{"compound": "La4PtAg2In", "space_group": "#166", "method": "r2SCAN", "lanthanum 5d density of states at the Fermi energy per eV per lanthanum atom": 0.92, "lanthanum 4f density of states at the Fermi energy per eV per lanthanum atom": 0.12, "platinum 5d density of states at the Fermi energy per eV per platinum atom": 0.17, "silver 4d density of states at the Fermi energy per eV per silver atom": 0.058, "indium 5s density of states at the Fermi energy per eV per indium atom": 0.034, "indium 5p density of states at the Fermi energy per eV per indium atom": 0.36}
{"compound": "HfRhPdIn", "space_group": "F-43m", "method": "r2SCAN", "hafnium 5d density of states at the Fermi energy per eV per hafnium atom": 0.62, "rhodium 4d density of states at the Fermi energy per eV per rhodium atom": 0.67, "palladium 4d density of states at the Fermi energy per eV per palladium atom": 0.31, "indium 5s density of states at the Fermi energy per eV per indium atom": 0.039, "indium 5p density of states at the Fermi energy per eV per indium atom": 0.45}
{"compound": "InSn2Bi", "space_group": "#123", "method": "r2SCAN+rVV10", "indium 5s density of states at the Fermi energy per eV per indium atom": 0.12, "indium 5p density of states at the Fermi energy per eV per indium atom": 0.17, "tin 5s density of states at the Fermi energy per eV per tin atom": 0.050, "tin 5p density of states at the Fermi energy per eV per tin atom": 0.34, "bismuth 6s density of states at the Fermi energy per eV per bismuth atom": 0.022, "bismuth 6p density of states at the Fermi energy per eV per bismuth atom": 0.43}
{"compound": "La3Mg2Au2Si4", "space_group": "Immm", "method": "r2SCAN", "lanthanum 5d density of states at the Fermi energy per eV per lanthanum atom": 0.91, "lanthanum 4f density of states at the Fermi energy per eV per lanthanum atom": 0.059, "gold 5d density of states at the Fermi energy per eV per gold atom": 0.091, "silicon 3p density of states at the Fermi energy per eV per silicon atom": 0.14}
{"compound": "Hf6CoZn2", "space_group": "#189", "method": "r2SCAN", "hafnium 5d density of states at the Fermi energy per eV per hafnium atom": 1.19, "cobalt 3d density of states at the Fermi energy per eV per cobalt atom": 0.62, "zinc 3d density of states at the Fermi energy per eV per zinc atom": 0.033}
{"compound": "Nb2Fe3Zn", "space_group": "#194", "method": "r2SCAN", "niobium 4d density of states at the Fermi energy per eV per niobium atom": 1.08, "iron 3d density of states at the Fermi energy per eV per iron atom": 0.65, "zinc 3d density of states at the Fermi energy per eV per zinc atom": 0.029}
{"compound": "Sr16Ti8O31", "space_group": "#2", "method": "r2SCAN+U", "strontium 4d density of states at the Fermi energy per eV per strontium atom": 0.002, "titanium 3d density of states at the Fermi energy per eV per titanium atom": 0.096, "oxygen 2p density of states at the Fermi energy per eV per oxygen atom": 0.002}
{"compound": "Sc2Pd6Pt", "space_group": "#69", "method": "r2SCAN", "scandium 3d density of states at the Fermi energy per eV per scandium atom": 0.28, "palladium 4d density of states at the Fermi energy per eV per palladium atom": 0.32, "platinum 5d density of states at the Fermi energy per eV per platinum atom": 0.34}
{"compound": "Au6SiBi2", "space_group": "Fm-3m", "method": "r2SCAN", "gold 5d density of states at the Fermi energy per eV per gold atom": 0.10, "silicon 3p density of states at the Fermi energy per eV per silicon atom": 0.38, "bismuth 6s density of states at the Fermi energy per eV per bismuth atom": 0.007, "bismuth 6p density of states at the Fermi energy per eV per bismuth atom": 0.71}
{"compound": "Zr2NiIn5", "space_group": "#136", "method": "r2SCAN", "zirconium 4d density of states at the Fermi energy per eV per zirconium atom": 0.78, "nickel 3d density of states at the Fermi energy per eV per nickel atom": 0.27, "indium 5s density of states at the Fermi energy per eV per indium atom": 0.014, "indium 5p density of states at the Fermi energy per eV per indium atom": 0.17}
{"compound": "La2Ni4PdP3", "space_group": "#115", "method": "r2SCAN", "lanthanum 5d density of states at the Fermi energy per eV per lanthanum atom": 0.48, "lanthanum 4f density of states at the Fermi energy per eV per lanthanum atom": 0.096, "nickel 3d density of states at the Fermi energy per eV per nickel atom": 0.79, "palladium 4d density of states at the Fermi energy per eV per palladium atom": 0.37, "phosphorus 3p density of states at the Fermi energy per eV per phosphorus atom": 0.41}
{"compound": "YCoAl", "space_group": "#62", "method": "r2SCAN", "yttrium 4d density of states at the Fermi energy per eV per yttrium atom": 0.79, "cobalt 3d density of states at the Fermi energy per eV per cobalt atom": 0.70, "aluminum 3p density of states at the Fermi energy per eV per aluminum atom": 0.40}
{"compound": "CoRh6Pt2", "space_group": "#12", "method": "r2SCAN", "cobalt 3d density of states at the Fermi energy per eV per cobalt atom": 0.98, "rhodium 4d density of states at the Fermi energy per eV per rhodium atom": 1.35, "platinum 5d density of states at the Fermi energy per eV per platinum atom": 0.76}
{"compound": "Hf3Co2Ru", "space_group": "#123", "method": "r2SCAN", "hafnium 5d density of states at the Fermi energy per eV per hafnium atom": 0.40, "cobalt 3d density of states at the Fermi energy per eV per cobalt atom": 0.14, "ruthenium 4d density of states at the Fermi energy per eV per ruthenium atom": 0.20}
{"compound": "CrNb2Te2Se4", "space_group": "#1", "method": "r2SCAN+rVV10", "chromium 3d density of states at the Fermi energy per eV per chromium atom": 0.19, "niobium 4d density of states at the Fermi energy per eV per niobium atom": 1.49, "tellurium 5s density of states at the Fermi energy per eV per tellurium atom": 0.003, "tellurium 5p density of states at the Fermi energy per eV per tellurium atom": 0.23, "selenium 4p density of states at the Fermi energy per eV per selenium atom": 0.19}
{"compound": "MgPd12Pt3", "space_group": "#123", "method": "r2SCAN", "palladium 4d density of states at the Fermi energy per eV per palladium atom": 1.39, "platinum 5d density of states at the Fermi energy per eV per platinum atom": 1.69}
{"compound": "PtBi3", "space_group": "Im-3", "method": "r2SCAN+rVV10", "platinum 5d density of states at the Fermi energy per eV per platinum atom": 0.40, "bismuth 6s density of states at the Fermi energy per eV per bismuth atom": 0.088, "bismuth 6p density of states at the Fermi energy per eV per bismuth atom": 0.46}
{"compound": "V7Al", "space_group": "Cmmm", "method": "r2SCAN", "vanadium 3d density of states at the Fermi energy per eV per vanadium atom": 1.14, "aluminum 3p density of states at the Fermi energy per eV per aluminum atom": 0.27}
{"compound": "Ti5ZnIn2", "space_group": "#139", "method": "r2SCAN", "titanium 3d density of states at the Fermi energy per eV per titanium atom": 1.19, "zinc 3d density of states at the Fermi energy per eV per zinc atom": 0.030, "indium 5s density of states at the Fermi energy per eV per indium atom": 0.034, "indium 5p density of states at the Fermi energy per eV per indium atom": 0.27}
{"compound": "Mg2IrSn2", "space_group": "C2/m", "method": "r2SCAN", "iridium 5d density of states at the Fermi energy per eV per iridium atom": 0.41, "tin 5s density of states at the Fermi energy per eV per tin atom": 0.041, "tin 5p density of states at the Fermi energy per eV per tin atom": 0.47}
{"compound": "La12InGa5", "space_group": "#71", "method": "r2SCAN", "lanthanum 5d density of states at the Fermi energy per eV per lanthanum atom": 0.87, "lanthanum 4f density of states at the Fermi energy per eV per lanthanum atom": 0.084, "indium 5s density of states at the Fermi energy per eV per indium atom": 0.007, "indium 5p density of states at the Fermi energy per eV per indium atom": 0.55, "gallium 4s density of states at the Fermi energy per eV per gallium atom": 0.017, "gallium 4p density of states at the Fermi energy per eV per gallium atom": 0.43}
{"compound": "Hf3Mn2Si4", "space_group": "#12", "method": "r2SCAN", "hafnium 5d density of states at the Fermi energy per eV per hafnium atom": 0.60, "manganese 3d density of states at the Fermi energy per eV per manganese atom": 0.89, "silicon 3p density of states at the Fermi energy per eV per silicon atom": 0.11}
{"compound": "La6Au2CN", "space_group": "#14", "method": "r2SCAN", "lanthanum 5d density of states at the Fermi energy per eV per lanthanum atom": 0.88, "lanthanum 4f density of states at the Fermi energy per eV per lanthanum atom": 0.066, "gold 5d density of states at the Fermi energy per eV per gold atom": 0.076, "carbon 2p density of states at the Fermi energy per eV per carbon atom": 0.17, "nitrogen 2p density of states at the Fermi energy per eV per nitrogen atom": 0.066}
{"compound": "TiPt5As", "space_group": "P4/mmm", "method": "r2SCAN", "titanium 3d density of states at the Fermi energy per eV per titanium atom": 1.31, "platinum 5d density of states at the Fermi energy per eV per platinum atom": 0.41, "arsenic 4s density of states at the Fermi energy per eV per arsenic atom": 0.15, "arsenic 4p density of states at the Fermi energy per eV per arsenic atom": 0.30}
{"compound": "SrPd2SiAs", "space_group": "#107", "method": "r2SCAN", "strontium 4d density of states at the Fermi energy per eV per strontium atom": 0.34, "palladium 4d density of states at the Fermi energy per eV per palladium atom": 0.35, "silicon 3p density of states at the Fermi energy per eV per silicon atom": 0.46, "arsenic 4s density of states at the Fermi energy per eV per arsenic atom": 0.048, "arsenic 4p density of states at the Fermi energy per eV per arsenic atom": 0.30}
{"compound": "ZrCu4Si2", "space_group": "#136", "method": "r2SCAN", "zirconium 4d density of states at the Fermi energy per eV per zirconium atom": 0.89, "copper 3d density of states at the Fermi energy per eV per copper atom": 0.11, "silicon 3p density of states at the Fermi energy per eV per silicon atom": 0.31}
{"compound": "La4PdAl12", "space_group": "Im-3m", "method": "r2SCAN", "lanthanum 5d density of states at the Fermi energy per eV per lanthanum atom": 0.34, "lanthanum 4f density of states at the Fermi energy per eV per lanthanum atom": 0.070, "palladium 4d density of states at the Fermi energy per eV per palladium atom": 0.068, "aluminum 3p density of states at the Fermi energy per eV per aluminum atom": 0.15}
{"compound": "SrZn2Al3", "space_group": "#191", "method": "r2SCAN", "strontium 4d density of states at the Fermi energy per eV per strontium atom": 0.46, "zinc 3d density of states at the Fermi energy per eV per zinc atom": 0.015, "aluminum 3p density of states at the Fermi energy per eV per aluminum atom": 0.34}
{"compound": "La2Cu2Zn", "space_group": "#65", "method": "r2SCAN", "lanthanum 5d density of states at the Fermi energy per eV per lanthanum atom": 1.20, "lanthanum 4f density of states at the Fermi energy per eV per lanthanum atom": 0.14, "copper 3d density of states at the Fermi energy per eV per copper atom": 0.074, "zinc 3d density of states at the Fermi energy per eV per zinc atom": 0.017}
{"compound": "Sr2Pt6AlB", "space_group": "R-3m", "method": "r2SCAN", "strontium 4d density of states at the Fermi energy per eV per strontium atom": 0.17, "platinum 5d density of states at the Fermi energy per eV per platinum atom": 0.22, "aluminum 3p density of states at the Fermi energy per eV per aluminum atom": 0.27, "boron 2p density of states at the Fermi energy per eV per boron atom": 0.42}
{"compound": "Y4Cu2AuZn", "space_group": "#166", "method": "r2SCAN", "yttrium 4d density of states at the Fermi energy per eV per yttrium atom": 0.77, "copper 3d density of states at the Fermi energy per eV per copper atom": 0.097, "gold 5d density of states at the Fermi energy per eV per gold atom": 0.069, "zinc 3d density of states at the Fermi energy per eV per zinc atom": 0.013}
{"compound": "hexagonal Co2Ge", "space_group": "P63/mmc", "method": "r2SCAN", "cobalt 3d density of states at the Fermi energy per eV per cobalt atom": 0.80, "germanium 4s density of states at the Fermi energy per eV per germanium atom": 0.025, "germanium 4p density of states at the Fermi energy per eV per germanium atom": 0.14}